{"compound": "low clinoenstatite MgSiO3", "system": "aluminum interstitial", "method": "r2SCAN, against HSE06's band edges", "depth of the defect's deepest level from the nearer band edge [eV]": 2.16}
{"compound": "rock-salt PbSe", "system": "hydrogen interstitial", "method": "r2SCAN+rVV10, against HSE06's band edges", "depth of the defect's deepest level from the nearer band edge [eV]": 0.10, "position of the defect's donor level below E_CBM [eV]": 0.10, "energy of the defect's acceptor level (E_VBM = 0) [eV]": 0.62, "formation energy of H_i⁺ at the VBM [eV]": 1.35}
{"compound": "CdHg2MgS4", "space_group": "I-42m", "system": "hydrogen interstitial", "method": "a hydrogen-like model (on r2SCAN+rVV10's band mass)", "remark": "a hydrogen-like estimate", "depth of the defect's deepest level from the nearer band edge [eV]": 0.01, "position of the defect's donor level below E_CBM [eV]": 0.01}
{"compound": "Be2Sn2AsP3", "space_group": "C2", "system": "Li on Be's site", "method": "a hydrogen-like model (on r2SCAN's band mass)", "remark": "a hydrogen-like estimate", "depth of the defect's deepest level from the nearer band edge [eV]": 0.03, "depth of the impurity acceptor level above the top of the valence band [eV]": 0.03}
{"compound": "Sn3GeO8", "space_group": "Immm", "system": "interstitial Cu", "method": "r2SCAN, against HSE06's band edges", "depth of the defect's deepest level from the nearer band edge [eV]": 0.59}
{"compound": "InK3As2", "space_group": "Ibam", "system": "hydrogen interstitial", "method": "r2SCAN+rVV10, against HSE06's band edges", "depth of the defect's deepest level from the nearer band edge [eV]": 0.26, "position of the defect's donor level below E_CBM [eV]": 0.26, "energy of the defect's acceptor level (E_VBM = 0) [eV]": 1.03, "formation energy of H_i⁺ at the VBM [eV]": 0.23}
{"compound": "orthorhombic perovskite ZrCaO3", "system": "aluminum interstitial", "method": "r2SCAN, against HSE06's band edges", "depth of the defect's deepest level from the nearer band edge [eV]": 0.59}
{"compound": "Ba2InGaO5", "space_group": "Imma", "system": "N on O's site", "method": "r2SCAN+rVV10, against HSE06's band edges", "depth of the defect's deepest level from the nearer band edge [eV]": 1.26, "energy of the defect's acceptor level (E_VBM = 0) [eV]": 1.26, "classical capture barrier height in the configuration coordinate diagram [eV]": 0.22, "acceptor-related emission peak energy [eV]": 0.86}
{"compound": "In2Cu2Te3S", "space_group": "C2", "system": "hydrogen interstitial", "method": "r2SCAN+rVV10, against HSE06's band edges", "depth of the defect's deepest level from the nearer band edge [eV]": 0.36, "position of the defect's donor level below E_CBM [eV]": 0.36, "energy of the defect's acceptor level (E_VBM = 0) [eV]": 0.63, "formation energy of H_i⁺ at the VBM [eV]": 1.23}
{"compound": "Sc6Ba5O14", "space_group": "Cmc21", "system": "aluminum interstitial", "method": "r2SCAN, against HSE06's band edges", "depth of the defect's deepest level from the nearer band edge [eV]": 1.27}
{"compound": "Nd5NaSe8", "space_group": "I-4", "system": "arsenic replacing selenium", "method": "r2SCAN+rVV10, against HSE06's band edges", "remark": "4f levels left out", "depth of the defect's deepest level from the nearer band edge [eV]": 0.93, "position of the defect's donor level below E_CBM [eV]": 1.40, "depth of the impurity acceptor level above the top of the valence band [eV]": 0.93}
{"compound": "Ga2Ag2Se3S", "space_group": "C2", "system": "arsenic replacing selenium", "method": "r2SCAN, against HSE06's band edges", "depth of the defect's deepest level from the nearer band edge [eV]": 0.73, "energy of the defect's acceptor level (E_VBM = 0) [eV]": 0.92, "classical capture barrier height in the configuration coordinate diagram [eV]": 0.97, "acceptor-related emission peak energy [eV]": 0.77}
{"compound": "V2Bi24O41", "space_group": "P222", "system": "indium replacing vanadium", "method": "r2SCAN, against HSE06's band edges", "depth of the defect's deepest level from the nearer band edge [eV]": 0.49, "defect emission peak energy [eV]": 1.68, "classical capture barrier height in the configuration coordinate diagram [eV]": 1.13}
{"compound": "TiBaO3", "space_group": "Amm2", "system": "silver interstitial", "method": "r2SCAN, against HSE06's band edges", "depth of the defect's deepest level from the nearer band edge [eV]": 1.74}
{"compound": "Ta6BaK4Si4O26", "space_group": "Amm2", "system": "gallium replacing tantalum", "method": "r2SCAN, against HSE06's band edges", "depth of the defect's deepest level from the nearer band edge [eV]": 1.54}
{"compound": "Bi4As2S3", "space_group": "P-3m1", "system": "chlorine interstitial", "method": "r2SCAN+rVV10, against HSE06's band edges", "depth of the defect's deepest level from the nearer band edge [eV]": 0.06}